1. monoclinic Sc2CaSe4 in P2/m, no. 10, hole-type charge carriers: HSE06+SOC Seebeck coefficient at 600 K (doping 1e+18 per cm³) 513 μV/K, Seebeck coefficient at 600 K (doping 1e+19 per cm³) 319 μV/K, Seebeck coefficient at 600 K (doping 1e+20 per cm³) 157 μV/K, Seebeck coefficient at 600 K (doping 1e+21 per cm³) 61 μV/K
2. MgBeSn2P4 in I-4, electrons: r2SCAN+SOC Seebeck coefficient at 600 K (doping 1e+18 per cm³) -585 μV/K, Seebeck coefficient at 600 K (doping 1e+19 per cm³) -391 μV/K, Seebeck coefficient at 600 K (doping 1e+20 per cm³) -223 μV/K, Seebeck coefficient at 600 K (doping 1e+21 per cm³) -108 μV/K
3. trigonal In2SeS2 in P-3m1, no. 164, hole-type charge carriers: HSE06+SOC Seebeck coefficient at 600 K (doping 1e+18 per cm³) 779 μV/K, Seebeck coefficient at 600 K (doping 1e+19 per cm³) 582 μV/K, Seebeck coefficient at 600 K (doping 1e+20 per cm³) 384 μV/K, Seebeck coefficient at 600 K (doping 1e+21 per cm³) 195 μV/K
4. monoclinic ZrCa2Si4O12 in P2_1/m, no. 11, electrons in the conduction band: r2SCAN+SOC Seebeck coefficient at 600 K (doping 1e+18 per cm³) -735 μV/K, Seebeck coefficient at 600 K (doping 1e+19 per cm³) -537 μV/K, Seebeck coefficient at 600 K (doping 1e+20 per cm³) -341 μV/K, Seebeck coefficient at 600 K (doping 1e+21 per cm³) -156 μV/K
5. cubic NbDyBa2O6 in Fm-3m, no. 225, electrons in the conduction band: HSE06 Seebeck coefficient at 600 K (doping 1e+18 per cm³) -729 μV/K, Seebeck coefficient at 600 K (doping 1e+19 per cm³) -530 μV/K, Seebeck coefficient at 600 K (doping 1e+20 per cm³) -333 μV/K, Seebeck coefficient at 600 K (doping 1e+21 per cm³) -140 μV/K
6. trigonal ordered Cd0.5Zn0.5Se0.5S0.5 in P3m1, no. 156, hole-type charge carriers: r2SCAN+SOC (remark: The undoped crystal's own electrons and holes change the coefficient by 10 μV/K or more up to 10¹⁸ per cm³ at 900 K, and the second set's often at heavier doping and lower temperature too. Those values hang on the gap, and on giving electrons and holes the same relaxation time. r2SCAN usually makes a gap too narrow. HSE06 gives these bands a gap of 1.53 eV) Seebeck coefficient at 600 K (doping 1e+18 per cm³) 575 μV/K, Seebeck coefficient at 600 K (doping 1e+19 per cm³) 380 μV/K, Seebeck coefficient at 600 K (doping 1e+20 per cm³) 205 μV/K, Seebeck coefficient at 600 K (doping 1e+21 per cm³) 92 μV/K
7. orthorhombic Ga2Ca5Sb6 in Pbam, no. 55, hole-type charge carriers: r2SCAN+SOC (remark: The undoped crystal's own electrons and holes change the coefficient by 10 μV/K or more up to 10¹⁹ per cm³ at 300 K, up to 10²⁰ at 600 K and up to 10²⁰ at 900 K, and the second set's often at heavier doping and lower temperature too. Those values, of which some even have their sign reversed, hang on the gap, and on giving electrons and holes the same relaxation time. r2SCAN usually makes a gap too narrow. HSE06 gives these bands a gap of 0.30 eV) Seebeck coefficient at 600 K (doping 1e+18 per cm³) -20 μV/K, Seebeck coefficient at 600 K (doping 1e+19 per cm³) 18 μV/K, Seebeck coefficient at 600 K (doping 1e+20 per cm³) 150 μV/K, Seebeck coefficient at 600 K (doping 1e+21 per cm³) 20 μV/K
8. Cu2ZnSiTeSe3 in Cm, electrons: r2SCAN+SOC (remark: The undoped crystal's own electrons and holes change the coefficient by 10 μV/K or more up to 10¹⁸ per cm³ at 900 K, and the second set's often at heavier doping and lower temperature too. Those values hang on the gap, and on giving electrons and holes the same relaxation time. r2SCAN usually makes a gap too narrow. HSE06 gives these bands a gap of 1.27 eV) Seebeck coefficient at 600 K (doping 1e+18 per cm³) -398 μV/K, Seebeck coefficient at 600 K (doping 1e+19 per cm³) -225 μV/K, Seebeck coefficient at 600 K (doping 1e+20 per cm³) -102 μV/K